First-principles data

- MgAg2GeS4 (I-4), (100) surface, 11.3 Å film: HISS calculated smallest direct gap 3.015 eV